We ran PBEsol+DMFT on α-cobalt (P6$_3$/mmc, No. 194) and found that its maximum long-time d-shell magnetic moment in the paramagnetic phase is 0.632 Bohr magnetons and its largest instantaneous d-shell magnetic moment is 1.581 Bohr magnetons.
We ran PBEsol+DMFT on FeZn2Al3Ga3 (P-62m) and found that its maximum long-time d-shell magnetic moment in the paramagnetic phase is 0.216 Bohr magnetons, its largest instantaneous d-shell magnetic moment is 1.621 Bohr magnetons and its quasiparticle mass enhancement factor m*/m$_b$ is 1.131.
We ran PBEsol+DMFT on a (001)-oriented film of ScVSb (slab thickness of about 13 Å, indexed in the ordered cell, Sc atoms nearest the surface replaced with Hf) and found that its maximum long-time d-shell magnetic moment in the paramagnetic phase is 0.822 Bohr magnetons, its largest instantaneous d-shell magnetic moment is 2.152 Bohr magnetons and its quasiparticle mass enhancement factor m*/m$_b$ is 1.480.
When IrCoGe$_2$(1 1 0) surface (Fm-3m, No. 225) (slab thickness = 4.2 Å) is calculated with PBEsol+DMFT, the maximum long-time d-shell magnetic moment in the paramagnetic phase is 0.737 Bohr magnetons, the largest instantaneous d-shell magnetic moment is 1.559 Bohr magnetons and the quasiparticle mass enhancement factor m*/m$_b$ is 1.760.